Simulation summary

[r²SCAN] Pd4ScSr2Ge3 (space group P-4m2): absorptive part of the interband relative permittivity at 3 eV = 7.7, absorptive part of the interband relative permittivity at 5 eV = 6.0
[r²SCAN] AlTiB4 (space group Immm): absorptive part of the interband relative permittivity at 0.5 eV = 18, absorptive part of the interband relative permittivity at 0.75 eV = 15, absorptive part of the interband relative permittivity at 1 eV = 13, absorptive part of the interband relative permittivity at 1.25 eV = 17, absorptive part of the interband relative permittivity at 1.5 eV = 20, absorptive part of the interband relative permittivity at 2 eV = 18
[r²SCAN+rVV10] RhPd2Se6 (space group C2/m): absorptive part of the interband relative permittivity at 3 eV = 14, absorptive part of the interband relative permittivity at 5 eV = 4.9
[r²SCAN] Pt4Rh4Ni (space group I4/mmm): absorptive part of the interband relative permittivity at 0.5 eV = 191, absorptive part of the interband relative permittivity at 0.75 eV = 100, absorptive part of the interband relative permittivity at 1 eV = 63, absorptive part of the interband relative permittivity at 1.25 eV = 50, absorptive part of the interband relative permittivity at 1.5 eV = 40, absorptive part of the interband relative permittivity at 2 eV = 26
[r²SCAN] Ta3InS6 (space group P63/mcm): absorptive part of the interband relative permittivity at 3 eV = 7.8, absorptive part of the interband relative permittivity at 5 eV = 10
[r²SCAN] Ni15NbGe4 (space group P4/mmm): absorptive part of the interband relative permittivity at 3 eV = 14, absorptive part of the interband relative permittivity at 5 eV = 8.5
[r²SCAN] ordered Sr0.5Ca0.5Pt2 (space group F-43m): absorptive part of the interband relative permittivity at 0.5 eV = 59, absorptive part of the interband relative permittivity at 0.75 eV = 27, absorptive part of the interband relative permittivity at 1 eV = 24, absorptive part of the interband relative permittivity at 1.25 eV = 23, absorptive part of the interband relative permittivity at 1.5 eV = 36, absorptive part of the interband relative permittivity at 2 eV = 16
[r²SCAN+rVV10] ordered SnSe0.8S0.2 (space group I4/mmm): absorptive part of the interband relative permittivity at 3 eV = 18, absorptive part of the interband relative permittivity at 5 eV = 4.5
[r²SCAN] Ra3Tl2O5Cl2 (space group I4/mmm): absorptive part of the interband relative permittivity at 0.5 eV = 0.00, absorptive part of the interband relative permittivity at 0.75 eV = 0.00, absorptive part of the interband relative permittivity at 1 eV = 0.05, absorptive part of the interband relative permittivity at 1.25 eV = 1.6, absorptive part of the interband relative permittivity at 1.5 eV = 1.5, absorptive part of the interband relative permittivity at 2 eV = 0.93
[r²SCAN] Al3ZnPa2 (space group P63/mmc): absorptive part of the interband relative permittivity at 0.5 eV = 139, absorptive part of the interband relative permittivity at 0.75 eV = 100, absorptive part of the interband relative permittivity at 1 eV = 60, absorptive part of the interband relative permittivity at 1.25 eV = 38, absorptive part of the interband relative permittivity at 1.5 eV = 34, absorptive part of the interband relative permittivity at 2 eV = 20
[r²SCAN+rVV10] IrAsTe4 (space group P2/m): absorptive part of the interband relative permittivity at 3 eV = 17, absorptive part of the interband relative permittivity at 5 eV = 6.1
[r²SCAN] NiGeSe (space group Pca21): absorptive part of the interband relative permittivity at 3 eV = 23, absorptive part of the interband relative permittivity at 5 eV = 8.7
[r²SCAN] NiWSi (space group Pnma): absorptive part of the interband relative permittivity at 0.5 eV = 66, absorptive part of the interband relative permittivity at 0.75 eV = 47, absorptive part of the interband relative permittivity at 1 eV = 39, absorptive part of the interband relative permittivity at 1.25 eV = 27, absorptive part of the interband relative permittivity at 1.5 eV = 21, absorptive part of the interband relative permittivity at 2 eV = 19
[r²SCAN] NiLa2Ca (space group Cmcm): absorptive part of the interband relative permittivity at 0.5 eV = 55, absorptive part of the interband relative permittivity at 0.75 eV = 38, absorptive part of the interband relative permittivity at 1 eV = 30, absorptive part of the interband relative permittivity at 1.25 eV = 26, absorptive part of the interband relative permittivity at 1.5 eV = 26, absorptive part of the interband relative permittivity at 2 eV = 19
[r²SCAN] YCaB12 (space group Fm-3m): absorptive part of the interband relative permittivity at 0.5 eV = 16, absorptive part of the interband relative permittivity at 0.75 eV = 15, absorptive part of the interband relative permittivity at 1 eV = 4.0, absorptive part of the interband relative permittivity at 1.25 eV = 1.7, absorptive part of the interband relative permittivity at 1.5 eV = 1.0, absorptive part of the interband relative permittivity at 2 eV = 0.78
[r²SCAN] AuS (space group C2/c): absorptive part of the interband relative permittivity at 3 eV = 8.4, absorptive part of the interband relative permittivity at 5 eV = 7.0
[r²SCAN+rVV10] YLaAs (space group I4/mmm): absorptive part of the interband relative permittivity at 0.5 eV = 54, absorptive part of the interband relative permittivity at 0.75 eV = 26, absorptive part of the interband relative permittivity at 1 eV = 27, absorptive part of the interband relative permittivity at 1.25 eV = 20, absorptive part of the interband relative permittivity at 1.5 eV = 13, absorptive part of the interband relative permittivity at 2 eV = 10
[r²SCAN] Pd5Cu4Al (space group P4/mmm): absorptive part of the interband relative permittivity at 0.5 eV = 58, absorptive part of the interband relative permittivity at 0.75 eV = 40, absorptive part of the interband relative permittivity at 1 eV = 32, absorptive part of the interband relative permittivity at 1.25 eV = 34, absorptive part of the interband relative permittivity at 1.5 eV = 33, absorptive part of the interband relative permittivity at 2 eV = 17
[r²SCAN] TiRhGa (space group P-62m): absorptive part of the interband relative permittivity at 0.5 eV = 24, absorptive part of the interband relative permittivity at 0.75 eV = 36, absorptive part of the interband relative permittivity at 1 eV = 33, absorptive part of the interband relative permittivity at 1.25 eV = 29, absorptive part of the interband relative permittivity at 1.5 eV = 28, absorptive part of the interband relative permittivity at 2 eV = 30
[r²SCAN] SnPd4Ba2Ge3 (space group P-4m2): absorptive part of the interband relative permittivity at 0.5 eV = 59, absorptive part of the interband relative permittivity at 0.75 eV = 51, absorptive part of the interband relative permittivity at 1 eV = 34, absorptive part of the interband relative permittivity at 1.25 eV = 26, absorptive part of the interband relative permittivity at 1.5 eV = 25, absorptive part of the interband relative permittivity at 2 eV = 11
[r²SCAN] In4Pd2RhCa (space group R-3m): absorptive part of the interband relative permittivity at 3 eV = 8.0, absorptive part of the interband relative permittivity at 5 eV = 6.5
[r²SCAN] AlNi2Y6 (space group Immm): absorptive part of the interband relative permittivity at 3 eV = 12, absorptive part of the interband relative permittivity at 5 eV = 5.1
[r²SCAN] AlRuTi2 (space group P4/mmm): absorptive part of the interband relative permittivity at 3 eV = 20, absorptive part of the interband relative permittivity at 5 eV = 8.9
[r²SCAN] CuGe3P4 (space group Pmn21): absorptive part of the interband relative permittivity at 3 eV = 13, absorptive part of the interband relative permittivity at 5 eV = 14
[r²SCAN] AgCu4Pd5 (space group P4/mmm): absorptive part of the interband relative permittivity at 0.5 eV = 29, absorptive part of the interband relative permittivity at 0.75 eV = 24, absorptive part of the interband relative permittivity at 1 eV = 28, absorptive part of the interband relative permittivity at 1.25 eV = 25, absorptive part of the interband relative permittivity at 1.5 eV = 23, absorptive part of the interband relative permittivity at 2 eV = 18
[r²SCAN] Ni2ScLa (space group Amm2): absorptive part of the interband relative permittivity at 0.5 eV = 58, absorptive part of the interband relative permittivity at 0.75 eV = 42, absorptive part of the interband relative permittivity at 1 eV = 33, absorptive part of the interband relative permittivity at 1.25 eV = 26, absorptive part of the interband relative permittivity at 1.5 eV = 19, absorptive part of the interband relative permittivity at 2 eV = 20
[r²SCAN] PdRuZr4 (space group Cmmm): absorptive part of the interband relative permittivity at 0.5 eV = 82, absorptive part of the interband relative permittivity at 0.75 eV = 60, absorptive part of the interband relative permittivity at 1 eV = 35, absorptive part of the interband relative permittivity at 1.25 eV = 29, absorptive part of the interband relative permittivity at 1.5 eV = 32, absorptive part of the interband relative permittivity at 2 eV = 27
[r²SCAN+rVV10] Au2Ba2AsP (space group P-6m2): absorptive part of the interband relative permittivity at 3 eV = 8.8, absorptive part of the interband relative permittivity at 5 eV = 7.7
[r²SCAN] IrHoSi3 (space group I4mm): absorptive part of the interband relative permittivity at 3 eV = 18, absorptive part of the interband relative permittivity at 5 eV = 8.1
[r²SCAN+rVV10] Zn2CuRhBa4 (space group P-6m2): absorptive part of the interband relative permittivity at 0.5 eV = 55, absorptive part of the interband relative permittivity at 0.75 eV = 34, absorptive part of the interband relative permittivity at 1 eV = 27, absorptive part of the interband relative permittivity at 1.25 eV = 27, absorptive part of the interband relative permittivity at 1.5 eV = 15, absorptive part of the interband relative permittivity at 2 eV = 10
[r²SCAN] NiSc4B14 (space group P4/mnc): absorptive part of the interband relative permittivity at 3 eV = 10, absorptive part of the interband relative permittivity at 5 eV = 8.4
[r²SCAN+rVV10] CaAs (space group P63/mmc): absorptive part of the interband relative permittivity at 3 eV = 3.0, absorptive part of the interband relative permittivity at 5 eV = 7.4